DFT results

monoclinic Ge2 N8 Si3 Sn1 [Pm] | r2SCAN meta-GGA | lattice parameter a: 7.802 angstrom | b-axis lattice constant: 3.043 angstrom | c: 7.935 angstrom
trigonal Pt3 S1 Se5 [P3m1], chlorine at the selenium position (site 4 of 5), 20% Cl | PBE+D3(BJ) | lattice parameter a: 3.721 angstrom | c: 14.77 angstrom | average distance from the dopant site to its 3 nearest neighbors: 2.604 angstrom | relative variation of the volume per atom: 2.041 %
orthorhombic Au3 Bi1 In2 Pd6 [Fmmm] | DFT (PBEsol) | lattice parameter a: 5.955 angstrom | b-axis lattice constant: 5.958 angstrom | c: 22.74 angstrom
Ba3CdF8 [Pm], Lu substituting for Ba (site 1 of 3), 1 in 6 | DFT (PBEsol) | lattice parameter a: 6.340 angstrom | b-axis lattice constant: 4.068 angstrom | c: 7.787 angstrom | average distance from the dopant site to its 9 nearest neighbors: 2.528 angstrom | relative variation of the volume per atom: 1.544 %
WSiC2 [P3m1], Al substituting for Si (site 2 of 2), 1 in 8 | DFT (PBE) | lattice parameter a: 3.141 angstrom | c: 11.07 angstrom | average distance from the dopant site to its 4 nearest neighbors: 2.012 angstrom | relative variation of the volume per atom: 1.004 %
cubic Ga1 In1 Pt1 [F$\bar{4}$3m], palladium at the platinum position, 1 in 8 | DFT (PBEsol) | lattice parameter a: 6.158 angstrom | average distance from the dopant site to its 8 nearest neighbors: 2.661 angstrom | relative variation of the volume per atom: -0.212 %
orthorhombic Al3 In1 N6 Sc2 [Amm2] | DFT (PBE) | lattice parameter a: 4.398 angstrom | b-axis lattice constant: 4.403 angstrom | c: 12.93 angstrom
trigonal Mg1 O2 Zn1 [P3m1], indium at the magnesium position, 1 in 9 | r2SCAN meta-GGA | lattice parameter a: 3.286 angstrom | c: 5.179 angstrom | average distance from the dopant site to its 4 nearest neighbors: 2.094 angstrom | relative variation of the volume per atom: 2.528 %
monoclinic Ge4 S1 Sn1 Te4 [Cm] | rVV10 | lattice parameter a: 7.359 angstrom | b-axis lattice constant: 4.248 angstrom | c: 18.57 angstrom
Ru3IrO8 [P2/m] | DFT-LDA | lattice parameter a: 4.422 angstrom | b-axis lattice constant: 3.094 angstrom | c: 8.855 angstrom | β (conventional cell): 90.03 °
Re1 Si1 Ti1, (10-10) film, about 8 Å thick (on the ordered crystal's own axes) | DFT (PBEsol) | lattice parameter a: 3.206 angstrom | b-axis lattice constant: 6.758 angstrom | average nearest-neighbor distance ⟨d$_{NN}$⟩: 2.477 angstrom | vertical distance between the top and bottom atoms: 6.125 angstrom
t-selenium, under +3% of biaxial strain in the (0001) plane | rVV10 | lattice parameter a: 4.355 angstrom | c: 5.105 angstrom; vs observed: unstrained Se (hexagonal, P3121): a = 4.36 Å (298 K)